First-principles data

PBE0-D3(BJ)//ωB97X-D3(BJ) run on Cl⁻ formation from gaseous ZrCl4(AsH3) by electron-induced ion-pair dissociation, leaving ZrCl3(AsH3)⁺ (remark: not checked against measurements) finished: thermochemical threshold E_th(0 K) = 7.61 eV
transition-state theory on rev-vdW-DF2//r²SCAN+rVV10 run on clean Cu(111), reaction HfCp(NMe2)3 → Hf(C5H5)(NMe2)2* + NMe2* (HfCp(NMe2)3 = (cyclopentadienyl)tris(dimethylamido)hafnium) at a full inhibitor layer of ethanethiol (bound by EtSH → C2H5S* + ½ H2; 6.1 per nm²), less one molecule per cell,, 1.48 nm² cell, gas at 10 Pa (remark: not checked against measurements; a surface atom is drawn up, over an unknown barrier; from a constrained structure, not a true saddle; the final products' energy is unknown; with estimated vibrations) finished: log10 of net reaction events per site per second at 150 °C, disregarding competing reactions = -30.9, log10 of net reaction events per site per second at 250 °C, disregarding competing reactions = -26.0, log10 of net reaction events per site per second at 350 °C, disregarding competing reactions = -22.7